Computed values

Q: What does DFT-r2SCAN give for ZnCd2MgLi4Te4Br4 (Pmc21)?
A: The formation energy is -1.19 eV per atom.